{"formula": "the aqueous cleavage of the Zr-O bond of Zr(OH)3-OZr(OH)3 (a cluster model of ZrO2) by H2PO4⁻", "case": "3 further explicit waters, etchant at 1 mol/L, an alternative to the lowest path found, a path on which the metal first binds the new group", "xc": "PBE0-D3(BJ)/SMD//B3LYP-D4", "remark": "this method missed its lab check; the metal has fewer neighbors than in many solids, so may react far more easily than its film; the metal may hold too few waters; ωB97M-V's barriers on metals are below measured ones; forms with a further bridge, which can be much lower, were left out", "activation free energy at 25 °C (largest rise from the reactants or any earlier minimum) [kJ/mol]": 49.0}
{"formula": "HfO2 (Pca2₁) doped with Ti at 6.25% of the cation sublattice", "case": "(111) layer biaxially strained by +2%, one Hf30Ti2O64 quasirandom cell, no configurational averaging", "xc": "r²SCAN+rVV10", "cell volume per cation [Å^3]": 33.63, "mean displacement of the anions along the polar axis from the cubic fluorite positions [Å]": 0.249, "mean in-plane stress (tensile positive) [GPa]": 5.9}
{"formula": "Ru(CO)3 adsorbed on Al-terminated RuAl(100)", "xc": "rev-vdW-DF2", "smallest bond length between Ru of the adsorbate and Al of the surface [Å]": 2.65, "shortest Ru_ads–Ru_surf distance [Å]": 3.07, "maximum Ru–C bond distance in the adsorbate [Å]": 1.92, "intra-adsorbate C–O bond length [Å]": 1.17}
{"formula": "gas-phase reaction SiH2(NEt2)2 → SiH(NEt2) + HNEt2", "xc": "ωB97M-V//PBE0-D3(BJ)", "remark": "not checked against measurements", "single-step barrier height in enthalpy at 298 K [kJ/mol]": 281.4, "ΔG^‡ for one step at 298 K, 1 bar [kJ/mol]": 284, "ΔG^‡ for one step at 500 K, 1 bar [kJ/mol]": 285, "ΔG^‡ for one step at 700 K, 1 bar [kJ/mol]": 287}
{"formula": "gaseous Hf(NEtMe)3⁺", "case": "rearranged, cation of: tris(ethylmethylamido)hafnium", "xc": "ωB97M-V//ωB97X-D3(BJ)", "ground state multiplicity M": 1}
{"formula": "Ge(100)-(2×1), with one OH and one H on each dimer, and every OH on the same side of the row", "case": "etch step (*Ge)2(*GeH)Ge(OH) + HCl(g) → (*Ge)2(*GeH)GeCl + H2O(g) (HCl replacing OH), at the Ge that starts bonded to O at 1.80, Ge at 2.44, Ge at 2.45 and Ge at 2.52 Å, whose 1.80 Å bond breaks, 1.28 nm² cell", "xc": "transition-state theory on HSE06-D3(BJ)//r²SCAN+rVV10 with a ωB97M-V cluster correction", "remark": "r2SCAN+rVV10 missed its lab check on barriers; a higher saddle may lie on the way; the saddle covers only a later part of the step", "log10 of the rate of passage through the TS in s⁻¹ per free site from the gas-phase reactant at 1 Torr and 600 °C": 4.3, "log10 of the barrier-crossing rate constant in s⁻¹ from the path's initial state at 25 °C": 10.3, "log10 of the barrier-crossing rate constant in s⁻¹ from the path's initial state at 250 °C": 11.4, "log10 of the barrier-crossing rate constant in s⁻¹ from the path's initial state at 600 °C": 12.0}
{"formula": "ion-pair production in the gas phase (e + InF2I → InFI⁺ + F⁻ + e)", "xc": "r²SCAN-D4//ωB97X-D3(BJ)", "remark": "not checked against measurements", "0 K thermochemical limit for the reaction [eV]": 9.20}
{"formula": "gaseous MoO2(OMe)", "case": "name: methoxodioxomolybdenum", "xc": "ωB97M-V without VV10//ωB97X-D3(BJ)", "remark": "not checked against measurements", "average static electronic dipole polarizability [Å^3]": 9.37}
{"formula": "amorphous ternary oxide containing gallium and zinc in a mole ratio of 1 to 1", "case": "Zn atom (bonded to 3 O; to 4 O without the defect; 2.50 Å from the defect) at an O vacancy (charge 0; the missing O was bonded to 1 Ga and 3 Zn; nearest metals Ga at 1.6 Å, Zn at 1.8 Å, Zn at 2.5 Å, Zn at 2.7 Å and Ga at 3.6 Å)", "xc": "r²SCAN", "remark": "such values missed their lab check; a learned potential made the glass", "⁶⁷Zn quadrupole coupling constant (C_Q) [MHz]": 46.3, "electric field gradient asymmetry parameter": 0.60}
{"formula": "gas-phase reaction Se(OMe)2 + H2O → Se(OH)(OMe) + MeOH", "xc": "transition-state theory on PBE0-D3(BJ)", "remark": "not checked against measurements; the barrier from the reactants' complex may be much higher", "log10 k_eff (s⁻¹) per molecule at 100 Pa co-reactant pressure and 200 °C": -9.8, "log10 k_eff (s⁻¹) per molecule at 100 Pa co-reactant pressure and 300 °C": -7.6, "log10 k_eff (s⁻¹) per molecule at 100 Pa co-reactant pressure and 400 °C": -6.1}
{"formula": "Si (silicon)", "case": "Li–In defect pair (Li_i–In_Si), most stable configuration of each charge state", "xc": "DD-r²SCAN", "lowest principal elastic dipole moment at charge 0 (positive sign: defect expands the lattice) [eV]": 9.6, "second-largest principal component of the elastic dipole tensor for charge state 0 (positive if the defect expands the lattice) [eV]": 9.6, "maximum eigenvalue of the elastic dipole tensor Pij for q = 0 (positive = expansive) [eV]": 12.0}
{"formula": "Cu (copper)", "sg": "Fm-3m", "case": "hydrogen interstitial at a coherent twin boundary (CTB) lying on (111)", "xc": "r²SCAN", "remark": "not checked against measurements", "defect–fault interaction energy at the energetically preferred fault site, negative if attractive [eV]": -0.026}
{"formula": "bilayer of a-ZrO2 on top of a-Al2O3", "case": "mean line of the regular O atoms inside the amorphous Al2O3 in a stack", "xc": "PBEsol on HSE06 geometries", "remark": "one small model of the interface", "σ(ΔEB) over atoms for O 1s (initial state) [eV]": 0.44}
{"formula": "WSi2 (tungsten disilicide)", "sg": "I4/mmm", "case": "C11b structure, uniaxial compression along [001], all other stress components relaxed", "xc": "r²SCAN", "deformation energy (0.8% compressive strain) [meV per atom]": 1.5, "deformation energy (2% compressive strain) [meV per atom]": 9.8, "deformation energy (4% compressive strain) [meV per atom]": 41.7, "deformation energy (6% compressive strain) [meV per atom]": 99.8, "deformation energy (8% compressive strain) [meV per atom]": 188.6, "deformation energy (10% compressive strain) [meV per atom]": 313.3}
{"formula": "Mo (molybdenum)", "sg": "Im-3m", "case": "one nitrogen atom captured by a single vacancy, N coordinated by 5 Mo, vacancy formation energy included, N from NH3 releasing H2", "xc": "r²SCAN+rVV10 on rescaled r²SCAN geometries", "remark": "not checked against measurements", "solution energy without ZPE correction [eV]": 2.64, "solution energy including r2SCAN zero-point energy [eV]": 2.22}
{"formula": "unsupported (011) nanosheet comprising 8 cationic layers of orthorhombic Pca21-Hf0.5Zr0.5O2", "case": "polar axis c, Hf and Zr in alternate planes, in-plane lattice relaxed, with areas as cut, with 1 × (OH⁻ added on the positive face and H⁺ added on the negative face) per 37 Å² cell", "xc": "r²SCAN+rVV10", "remark": "not checked against measurements", "cation-plane spacing d(7–8), numbered inwards from the face at the positive end of the polarisation [Å]": 1.628}